ionizing collision of an electron with a free RuO2H molecule producing Ru(O)H + O⁺ + 2e by CCSD(T)//ωB97X-D3(BJ) (remark: not checked against measurements; a large triples correction) → 0 K thermochemical limit for the reaction 18.91 eV